At the rev-vdW-DF2 level, SiH3CH3* ⟶ CH3* + SiH3* on Ni/Si-terminated NiSi(111) with an Cl areal density of 6.9 atoms per nm² (periodic surface cell of 1.16 square nanometres) (remark: the barrier may be too high, as the path starts above the reactants' lowest state; the saddle has no imaginary mode on a rigid slab; the layer rearranges into a higher form than its reference, and a lower one may exist) shows a stretched C-Si bond length in the TS geometry (bond breaking) of 2.45 Å, a net charge on the adsorbate at the saddle point (Bader partitioning) of -0.20 e and a ZPE difference between transition state and initial state of -0.02 eV.

At the rev-vdW-DF2 level, SiH3CH3* dissociating to CH3* + SiH3* on Si/Ti-terminated C54 TiSi2(131) in the a < b < c axis convention (remark: a lower path, on which other bonds change too, may exist) shows a stretched C-Si bond length in the TS geometry (bond breaking) of 2.23 Å, an imaginary frequency of the transition state (magnitude, rigid slab) of 228 cm-1, a net charge on the adsorbate at the saddle point (Bader partitioning) of -0.83 e and a ZPE difference between transition state and initial state of -0.03 eV.

At the rev-vdW-DF2 level, SiCH3* dissociation into CH3* and Si* on the Si/Ti-terminated Ti5Si3(0001) surface (remark: the program warned about an electronic state; the barrier may be too low, as DFT didn't follow the whole path) shows a stretched C-Si bond length in the TS geometry (bond breaking) of 2.85 Å, an imaginary frequency of the transition state (magnitude, rigid slab) of 122 cm-1 and a ZPE difference between transition state and initial state of -0.07 eV.